DFT results

amorphous In-Ga-Zn-O (In:Ga:Zn = 5:1:6), Zn atom (bonded to 4 O; 3.23 Å from the defect) at an O vacancy (charge 0; the missing O was bonded to 3 In and 1 Zn; nearest metals Zn at 1.6 Å, In at 2.1 Å, In at 2.3 Å, In at 2.8 Å and In at 2.9 Å)
functional: LAK on r²SCAN geometries
remark: such values missed their lab check; a learned potential made the glass; the sign means little, as η is near 1
⁶⁷Zn quadrupolar coupling constant C_Q: 17.5 MHz

wurtzite AlN in P63mc, Ta on Al's site, charge 0, spin 1, about C3v symmetry, nucleus: Al with 4 N at 1.87 to 1.91 Å, 3.31 Å from the atom with the most spin, mean of 3 alike
functional: DD-PBE0 on HSE06 geometries
spin density integrated over the atom's Voronoi cell: 0.013 electrons

hexagonal lanthana in P-3m1, Al_{La}–Hf_{La} center, q = -1, point group C1
functional: DFT-r2SCAN
mean separation of the defect's aluminum atom from 4 neighbouring oxygen atoms: 1.792 Å
net spin magnetic moment: 0 μB

α-quartz germania, Be_{Ge} center
functional: DFT-HSE06
remark: not converged with the cell's size; a charge may not be stable; the carriers may be the host's own; the host's gap may be too narrow
transition level (4+/3+) above E_v: 0.09 eV
transition level (4+/3+) below E_c: 5.50 eV

W interstitial in a-GeS2, lowest-energy site per supercell, averaged over supercells
functional: PBEsol on r²SCAN geometries
remark: not checked against measurements; a learned potential made the glass; the guest binds to a flaw of the glass in some cells; inside a band
transition level (4+/2+) above E_v: -0.86 eV

otherwise bare GaN(10-10), reaction NH3(g) + Cl* → NH2* + HCl(g) (exchange with a surface group; the molecule's H atom bonds to the surface group's Cl atom, and the rest of the molecule stays on the surface) at a surface Ga atom, H bonded to a neighbouring N, A = 1.32 nm² per cell
functional: r²SCAN+rVV10
transition-state interatomic distance of the H–Cl bond made in the reaction: 1.33 Å
R(N-H) in the transition-state geometry, bond broken: 2.15 Å
R(Ga-Cl) in the transition-state geometry, bond broken: 3.05 Å
lower bound on ν_imag at the transition state: 44 1/cm

near-interface N dangling bond with mixed back bonds (two Al, one Ga) for SiO2 on polar-oriented Al0.25Ga0.75N, 0.8 Å into the Al0.25Ga0.75N from interface 2, the N face, (000-1), of Al0.25Ga0.75N against SiO2, total charge 0, reaction: N-H → bare N + H on a nearby anion
functional: RPBE
remark: one path at one site in one model; the end is hardly a minimum; no saddle lies above both ends; not checked against measurements
reverse energy barrier: 0.00 eV

amorphous SiO2 surface carrying 4.1 × 10¹⁴ OH/cm², band of the O-C stretch of CH3 bonded to O (the 2nd highest in wavenumber of 3 such; one mode per cell) at the reacting site before the step O-H* + O-Hf(OMe)3* → (O)2Hf(OMe)2* + MeOH (earlier: Hf(OMe)4 monomer binds at O-H and loses OMe as MeOH), in-plane cell area of 1.5 nm²
functional: rev-vdW-DF2
remark: such values missed their lab check in r2SCAN+rVV10; one small patch, and a learned potential made the glass
vibrational frequency in the harmonic approximation: 1113 1/cm

amorphous In-Ga-Zn-O (In:Ga:Zn = 3:1:1), Zn atom (bonded to 3 O; to 4 O without the defect; 2.42 Å from the defect) at an O vacancy (charge 0; the missing O was bonded to 3 In and 1 Zn; nearest metals In at 1.8 Å, In at 2.1 Å, Zn at 2.4 Å, In at 2.4 Å and Ga at 2.9 Å)
functional: HSE06 on r²SCAN geometries
remark: such values missed their lab check; a learned potential made the glass
⁶⁷Zn quadrupolar coupling constant C_Q: 54.3 MHz

niobium cluster containing 6 atoms, supported on silver(111), without surface reaction
functional: r²SCAN+rVV10
remark: this method missed its lab check
heaped or upright minus flat-lying energy difference: 0.27 eV

interfacial Fe in the Ru(0001)/Ti-TiN(111) coincidence interface (Ti-terminated TiN), on the highest-compression Ru site, 1 solute per 1.01 nm², 16:13 surface-cell ratio, 13.9° in-plane rotation, TiN under 0.3% and 0.3% strain
functional: DFT-r2SCAN
remark: not checked against measurements; an idealized interface, with no sites tried inside the TiN
segregation energy relative to a substitutional site in bulk Ru (negative = favorable segregation): -0.16 eV

cubic AlIr in Pm-3m, (111) slab, 15.5 Å slab model cleaved along a stepped path, 4.23 Å by 7.33 Å cell, Ir atom 1.49 Å deeper than the atom nearest the vacuum
functional: DFT-r2SCAN
remark: r2SCAN probably overstates the clean faces' magnetism
Bader atomic charge (minimum of 2 unique values): -2.63 e
q_Bader (higher of 2 distinct values): -2.08 e
distance from iridium to the closest aluminum atom (lesser of 2 distinct values): 2.493 Å
nearest-neighbor Ir–Al distance (larger of 2 distinct values): 2.509 Å
μ_min of 2 distinct atomic magnetic moments: 0.01 μB
maximum of the 2 distinct atomic moments: 0.07 μB

the aqueous cleavage of the Ga-O bond of Ga(OH)F(H2O)-OGa(OH)2(H2O) (a cluster model of Ga2O3) by acid hydrolysis with H3O⁺, 3 further explicit waters, etchant at 1 mol/L, hydrolysis
functional: ωB97M-V/SMD//B3LYP-D4
remark: this method missed its lab check; the metal has fewer neighbors than in many solids, so may react far more easily than its film; the metal may hold too few waters; ωB97M-V's barriers on metals are below measured ones; forms with a further bridge, which can be much lower, were left out
contribution of the gas-phase electronic energy to Δ‡G at T = 25 °C: 80.9 kJ mol⁻¹
continuum solvation contribution to the Gibbs energy of activation at 25 °C: -29.4 kJ mol⁻¹
zero-point correction to the Gibbs free energy barrier at 25 °C: -1.1 kJ mol⁻¹
thermal enthalpy contribution to ΔG‡ at 25 °C: -4.4 kJ mol⁻¹
−TΔS contribution to ΔG‡ at 25 °C: 8.6 kJ mol⁻¹

SiO2/4H-SiC stack with (0001) and (000-1) interfaces, Si atom (bonded to 4 C at 1.84 to 1.88 Å; bonded to the added C; 5.8 Å into the 4H-SiC from the interface at the Si face (0001) of 4H-SiC) at interstitial C (charge +1; spin moment 1 μB; 6.8 Å into the 4H-SiC from the interface at the Si face (0001) of 4H-SiC) in a stack
functional: DFT-HSE06
remark: one small model of the interface
q_Si (IAO, ground state): 1.10 e

luzonite AlAs4Ga3 in P-43m, Sb_{Al} center, alloy with ordered site occupancies
functional: DFT-HSE06
no-phonon line energy for hole trapping by the defect in charge state +1: 0.92 eV
Franck-Condon shift d_FC for capture of a hole by a center of charge +1: 0.20 eV
mean phonon energy E_ph for capture of a hole by the +1 charge state: 24 meV
S (Huang–Rhys, lower bound) for h⁺ capture at q = +1: 8.5
ΔE_b (classical, nonradiative hole capture, q = +1): 0.63 eV
emission peak energy for radiative hole capture in charge state +1: 0.72 eV

clean Mo(110) surface, band of the antisymmetric C-H stretch of CH3 bonded to C (the 3rd highest in wavenumber of 3 such; one mode per cell) at the reacting site after the step ZnEt2 → ZnEt* + Et*, in-plane cell area of 1.1 nm²
functional: r²SCAN+rVV10
remark: not checked against measurements; the product may have lower forms
infrared intensity per cell for polarization perpendicular to the surface: 31 km/mol